Simulation summary

cubic IrPd₃ (Pm3̄m) was studied in rMS-RPBEl, where its DOS within ~0.2 eV of E_F equals 1.264 states/eV per atom. trigonal PdAu₃Sn₆ (P3m1) (-2.4% biaxial strain in the (0001) plane, other dimensions held) was studied in r²SCAN+rVV10 (remark: doubtful: the average over energy may be far from the value at the Fermi level itself, and can even change the other way), where its DOS within ~0.2 eV of E_F equals 0.380 states/eV per atom. tetragonal CoSn₄ (P4/nbm) (+0.5% biaxial strain in the (001) plane) was studied in HISS, where its DOS within ~0.2 eV of E_F equals 0.285 states/eV per atom, its E_strained − E_unstrained equals 1.586 meV atom⁻¹ and its average in-plane normal stress (+ tensile, − compressive) equals 1.388 GPa. Within r²SCAN, rhombohedral Cd₂SbCl (R3m) (on the lattice of Cd2AsCl) is found to have a DOS within ~0.2 eV of E_F of 0.180 states/eV per atom and an avg. Fermi velocity v_F of 4.924 10⁵ m/s. rhombohedral Sc₂CrCo₃ (R3̄m) was studied in DFT-LDA, where its DOS within ~0.2 eV of E_F equals 0.831 states/eV per atom. Within HSE, CrIr2Ge (Fm-3m) is found to have a DOS within ~0.2 eV of E_F of 0.293 states/eV per atom, a spin polarisation in the vicinity of the Fermi level of 92.05 % and a largest atomic spin magnetic moment of 3.236 μB. Within optPBE-vdW, hexagonal Ti₂Se (P6₃/mmc) (on the lattice of Hf2Se) is found to have a DOS within ~0.2 eV of E_F of 0.939 states/eV per atom. orthorhombic CuCo₅ (Cmmm) (+2.25% biaxial strain in the (100) plane) was studied in optB88-vdW, where its DOS within ~0.2 eV of E_F equals 1.084 states/eV per atom, its spin polarisation in the vicinity of the Fermi level equals -69.77 % and its largest atomic spin magnetic moment equals 1.667 μB. Within r²SCAN, tetragonal IrPtNi₃Al₅ (P4mm) (-1.2% biaxial strain in the (001) plane) is found to have a DOS within ~0.2 eV of E_F of 0.327 states/eV per atom, an E_strained − E_unstrained of 2.059 meV atom⁻¹ and an average in-plane normal stress (+ tensile, − compressive) of -1.867 GPa. Within rev-vdW-DF2, trigonal ZrVS₂Se₂ (P3̄m1) (+2% biaxial strain in the (0001) plane) (remark: doubtful: the average over energy may be far from the value at the Fermi level itself, and can even change the other way) is found to have a DOS within ~0.2 eV of E_F of 0.367 states/eV per atom. V2Pt3Zn (P4/mmm) (+0.8% biaxial strain in the (110) plane) was studied in rMS-RPBEl, where its DOS within ~0.2 eV of E_F equals 0.561 states/eV per atom. tetragonal Nb₈Co (I4/mmm) was studied in GGA-PBEsol, where its DOS within ~0.2 eV of E_F equals 0.892 states/eV per atom. Within r²SCAN+D3(BJ), rhombohedral SbGaSeTe₂ (R3m) is found to have a DOS within ~0.2 eV of E_F of 0.100 states/eV per atom. Within r²SCAN, tetragonal Mn₂IrCo₂PdGa₂ (P4̄m2) (at 8 GPa) is found to have a DOS within ~0.2 eV of E_F of 0.302 states/eV per atom, a spin polarisation in the vicinity of the Fermi level of 39.48 % and a largest atomic spin magnetic moment of 3.482 μB. Within DFT-LDA, orthorhombic W₃SeS (Cmcm) (remark: doubtful) is found to have a DOS within ~0.2 eV of E_F of 0.698 states/eV per atom. Within HSE, Co4Pd (R-3m) is found to have a DOS within ~0.2 eV of E_F of 0.514 states/eV per atom, a spin polarisation in the vicinity of the Fermi level of -57.98 % and a largest atomic spin magnetic moment of 2.084 μB.